First-principles data

BeAs2 (space group C2/c), at a pressure of 16 GPa by PET-OMAD-S (machine-learned potential) -> atomic volume 16.0 Å^3/atom